[r²SCAN] amorphous InGaZnO4 (cooled at 3 K/ps), O atom (bonded to 2 In and 1 Ga; 2.90 Å from the defect) at interstitial H (charge -1; as H on metal; nearest metals In at 1.9 Å, Zn at 1.9 Å, Zn at 2.5 Å, In at 3.2 Å and In at 3.3 Å) (remark: not checked against measurements; a learned potential made the glass; usually not the lowest form at this charge; includes a lasting rearrangement of the glass; without the cell's charged background, about 0.2 eV higher per unit of positive charge; with the core hole its sign may differ): initial-state O 1s binding energy relative to the average for oxygen in the defect-free film = 0.27 eV, defect-induced initial-state shift in the O 1s binding energy of the same atom = -0.03 eV